Within r2SCAN+rVV10, C₈H₁₈I₄Si₂ in P1̄ is found to have a ⟨q_Bader⟩(Si) of 1.69 e, a ⟨q_Bader⟩(C) of -0.19 e, a ⟨q_Bader⟩(H) of 0.01 e and a ⟨q_Bader⟩(I) of -0.53 e.
Within r2SCAN+U, Cu3ZnFe4O12 in Im-3 is found to have a ⟨q_Bader⟩(Cu) of 1.29 e, a ⟨q_Bader⟩(Zn) of 1.38 e, a ⟨q_Bader⟩(Fe) of 1.97 e and a ⟨q_Bader⟩(O) of -1.09 e.